Within DFT-LDA, W2SeTe3 (space group P-3m1) (remark: doubtful) is found to have a CBM effective mass of 0.57 m_e.
Within DFT (PBE), Ag2LiScF6 (space group Fm-3m) (at 6 GPa) is found to have a volume per atom of 12 Å³/atom.
When NaNbO3 (Pbcm) is measured, the formation enthalpy is -1315.9 kJ/mol (298 K). Within DFT (PBE), NaNbO3 (space group Pm) (remark: doubtful: it includes the strain energy of another functional's geometry) is found to have a heat of formation of -2.5 eV per atom.
SmNiCd4 (space group Cmcm) was studied in DFT (PBE), where its heat of formation equals -0.2 eV per atom.
Within DFT (PBE), Ba2LuNbO6 (space group P4/mmm) (at 6 GPa) (remark: doubtful: the gap is so narrow that the bands may be inverted) is found to have a directionally averaged hole effective mass (harmonic mean) of 0.682 m_e.
A two-dimensional crystal of H2CdO2 (in-plane εxx = εyy = -1%) was studied in DFT (r2SCAN), where its lowest q = 0 optical phonon frequency ν_opt (minus sign if imaginary) equals 229.9 cm⁻¹.
ScIrSi3 (space group I4mm) (+4.5% axial strain along [110] at fixed cross-section) was studied in DFT (PBE), where its N(E) within ~0.2 eV of EF equals 0.310 states/eV per atom, its E_strain equals 15.88 meV per atom and its stress along the uniaxial loading direction (positive for tension) equals 6.689 GPa.
In6GaAlN8 (space group P3m1) was studied in MACE-MPA-0 (machine-learned potential), where its elastic tensor component C44 equals 56.02 GPa, its νH equals 0.296, its HV (empirical estimate) equals 9.185 GPa, its longitudinal sound velocity vl (polycrystalline) equals 5.759 km/s, its isotropic aggregate VS equals 3.100 km/s and its θD from the mean sound velocity equals 420.4 K.
Within DFT (PBE), Ge3Si13 (space group Cm) (+1.6% (001) biaxial strain) is found to have a directionally averaged hole effective mass (harmonic mean) of 0.185 m_e, an E_strain of 5.743 meV per atom and a ⟨σ∥⟩ (tension positive) of 2.686 GPa.
Within HSE06@PBE, Mg2SnSiN4 (space group I-4) is found to have a calculated minimum direct energy gap of 3.514 eV.
Within DFT (PBE), HfSnSe4 (space group P4/mmm) is found to have a volume per atom of 25 Å³/atom.
WMoO6 (space group P4/nmm) (+0.5% (110) biaxial strain) was studied in DFT (PBEsol), where its a equals 5.301 Å, its c equals 8.018 Å, its ρ equals 5.540 g/cm³, its average nearest-neighbor distance ⟨dNN⟩ equals 1.808 Å, its shortest center-to-vertex distance in the W coordination polyhedron equals 1.737 Å and its longest W–neighbour distance in the first coordination sphere equals 1.914 Å.